DFT results

Compound & Space group & Functional & Result \\
\hline
LiGdHg5Cd5Te6Se6 & P1 & r2SCAN+rVV10 & energy of formation -0.58 eV/atom \\
ZrFe$_3$(11$\bar{2}$3) surface & R$\bar{3}$m & r²SCAN & surface energy 2.49 J/m2 \\
CdAl & P4/nmm & r2SCAN+rVV10 & density 6.23 g/cm³; energy above competing phases 64 meV/atom; cohesive energy 2.47 eV/atom; states at Fermi level 0.36 per eV per atom \\
Sr4O3F2 & R-3m & r²SCAN & shear modulus 46 GPa; Young's modulus 116 GPa \\